- Ag6AsPS8 (#6): LDA (remark: doubtful: it includes the strain energy of another functional's geometry) excess enthalpy over a mechanical mixture of Pmn21 Ag3PS4 and Pmn21 Ag3AsS4 1.180 meV/atom